Task: estimate the r2SCAN with HSE06 band edges result for interstitial Pd in monoclinic ZrO2 (P21/c) (with the pure elements as reservoirs) (remark: a lower state may be missing; not checked against measurements).
Answer: formation energy with Fermi level in mid gap 3.09 eV and most stable charge with Fermi level in mid gap 2 e

Q: What does rev-vdW-DF2 with HSE06 band edges give for a substitutional vanadium impurity at the Si site in 4H-SiC (2a site, 4-fold coordinated by C, average neighbour distance 1.88 Å, with elemental reservoirs) (remark: not checked against measurements)?
A: The formation energy with Fermi level in mid gap is 2.35 eV and the most stable charge with Fermi level in mid gap is 1 e.

Task: estimate the HSE06 hybrid DFT result for O on Te's site in rhombohedral Sb2Te3 (R-3m) (on the 6c site with 3 Sb neighbours at a mean 3.00 Å, with the pure elements as reservoirs) (remark: an unsure finite-size correction; a lower state may be missing; not checked against measurements).
Answer: formation energy with Fermi level in mid gap -0.73 eV, most stable charge with Fermi level in mid gap 0.00 e and formation energy with Fermi level at valence band top (charge 0) -0.73 eV

Q: What does rev-vdW-DF2 with HSE06 band edges give for the Zn_i defect in Si-I (Δμi = 0 for all elements, relative to the elemental phases) (remark: a lower state may be missing; not checked against measurements)?
A: The formation energy with Fermi level in mid gap is 2.39 eV and the most stable charge with Fermi level in mid gap is 1 e.